{"formula": "Heusler Co2FeGe(110)", "sg": "Fm-3m", "case": "4.0 Å thick layer", "xc": "PBEsol", "mean distance to the nearest neighbour [Å]": 2.354, "distance between the film's outermost nuclei [Å]": 2.251, "shortest distance between two atoms [Å]": 2.329}
{"formula": "SnPt2S6", "sg": "C2/m", "case": "freestanding sheet, 2-layer-thick film", "xc": "rev-vdW-DF2", "calculated band gap [eV]": 1.24}
{"formula": "CoCuSn2", "sg": "P-3m1", "xc": "PBE", "density of states within about 0.2 eV of the Fermi level [states/eV per atom]": 0.623, "mean Fermi velocity [10⁵ m/s]": 5.541}
{"formula": "B20 MnSi", "sg": "P2_13", "xc": "PBE", "net moment [μB per atom]": 0.49, "measured": "saturation moment per atom 0.2 μB (below Curie temperature)"}
{"formula": "Cs3BrI2(100)", "sg": "Cmmm", "case": "6.3 Å thick layer", "xc": "PBE0@PBE", "calculated smallest direct gap [eV]": 5.035}
{"formula": "3R-MoTe2", "case": "freestanding sheet, 2-layer-thick film", "xc": "rVV10", "cleavage energy [J/m²]": 0.46}
{"formula": "ordered In1.5Ga0.5S3", "sg": "R3", "xc": "rVV10", "remark": "doubtful: the gap is so narrow that the bands may be crossed or inverted", "calculated band gap [eV]": 0.11}
{"formula": "ordered Ba0.1Sr0.1Ca0.8", "sg": "P4/m", "case": "neutral Ca_{i} defect, supercell of 30 atoms", "xc": "PBE+D3(BJ)", "density of states within about 0.4 eV of the Fermi level [states/eV per atom]": 1.195}